Simulation summary

DFT (LDA) predicts that Ta2NiPd3Au2 intermetallic in C222, no. 21 (remark: doubtful: it includes the strain energy of another functional's geometry) has an E_mix (ref. TaPd2Au and TaNi2Au, both I4/mmm) of 23.89 meV/atom.